DFT results

Si dangling bond (backed by two N and one O) with added H near the interface of Si4O5N2 on Si(001), in the amorphous Si4O5N2, 1.9 Å away from interface 1 by HSE06 (remark: one site in one model; a lower structure may be missing; not checked against measurements) -> binding energy (positive if bound) relative to interstitial H 4.3 Å into the amorphous Si4O5N2 (Fermi level at the VBM of Si) 1.31 eV, binding energy (positive if bound) relative to interstitial H 4.3 Å into the amorphous Si4O5N2 (Fermi level at mid-gap of Si) 2.44 eV, binding energy (positive if bound) relative to interstitial H 4.3 Å into the amorphous Si4O5N2 (Fermi level at the CBM of Si) 2.62 eV